First-principles data

According to WC, monoclinic Sr$_2$LaInTe$_4$ (P2/m) has a calculated electronic gap between occupied and empty levels of 0.082 eV.
At the EV93 level, a (101) slab of tetragonal AgCuGa$_4$ (P4/mmm) (13.7 Å film) shows an electronic DOS in a window of about ±0.2 eV centered on the Fermi energy of 0.351 states/eV per atom.
At the r2SCANh+SOC level, Sb$_{N}$ (site 2 of 4) in monoclinic ordered Ga$_{2.5}$Al$_{0.5}$N$_2$As (Cm) (1 in 12) shows a calculated electronic gap between occupied and empty levels of 0.000 eV.
At the HSEsol level, Ge substituting for Sn in CaPd4In2Sn (R-3m) (14.3% Ge) shows an electronic DOS in a window of about ±0.4 eV centered on the Fermi energy of 0.261 states/eV per atom.
At the PET-OMAD-S (machine-learned potential) level, a (110) slab of tetragonal Nb$_2$Rh$_2$InSb (I$\bar{4}$2d) (6.5 Å film) shows a surface formation energy of 1.87 J/m².
At the r²SCAN level, Co$_{Ru}$ in cubic MnRu$_2$As (Fm$\bar{3}$m) (1 in 16) shows an electronic DOS in a window of about ±0.4 eV centered on the Fermi energy of 0.478 states/eV per atom, a spin polarization P close to the Fermi level of 87.69 %, a total magnetic moment per cell of 33.02 μB and a maximum atom-resolved spin moment of 3.635 μB.
At the HISS level, a neutral Ta vacancy (8-fold site) in Ta5Si3N (P63/mcm) (36-atom cell) shows an electronic DOS in a window of about ±0.4 eV centered on the Fermi energy of 0.298 states/eV per atom.
According to rMS-RPBEl, cubic CrMn$_2$Ni (Fm$\bar{3}$m) (remark: doubtful) has a total magnetic moment per atom of 1.30 μB per atom.
At the HISS level, Lu$_{La}$ in orthorhombic La$_2$Pt$_3$GaSi$_4$ (C222) (1 in 6) shows an electronic DOS in a window of about ±0.4 eV centered on the Fermi energy of 0.249 states/eV per atom.
According to PBEsol, neutral Ti$_{i}$ in hexagonal Zr$_2$Ti$_3$Al (P$\bar{6}$2c) (36-atom cell, from the pure elements) has a formation energy E$_f$ of 1.92 eV.
According to MACE-MPA-0 (machine-learned potential), Ca substituting for Na in NaYP2O7 (P21) (1 in 4) has a substitutional energy of -2.30 eV.
According to HLE17, a (001) film of RbNaCdO$_2$ (about 7 Å thick (on the ordered crystal's own axes)) has an electron affinity of 2.39 eV.
At the HISS level, a (110) slab of tetragonal Nb$_4$VIr$_5$ (P4/mmm) (8.0 Å film) shows a WF of 4.59 eV.
According to r2SCAN+D4, neutral Zn$_{Se}$ (site 2 of 3) in triclinic ordered ZnS$_{0.5}$Se$_{0.5}$ (P1) (36-atom cell) has a maximum atom-resolved spin moment of 0.246 μB.
At the MACE-MPA-0 (machine-learned potential) level, tetragonal Zr$_8$Cu$_2$FeNi (P422) shows a shear sound speed (polycrystalline) of 1.815 km s⁻¹ and a θ$_D$^el of 229.5 K.
According to LDA, the (110) surface of Ag4Al (I4/m) (4.5 Å film) has a WF of 4.22 eV.